Computed values

The (10-10) surface of CoAgSb₂ in P-3m1, no. 164 (13.9 Å slab) was studied in LDA, where its N(E) within ~0.2 eV of EF equals 0.616 states/eV per atom.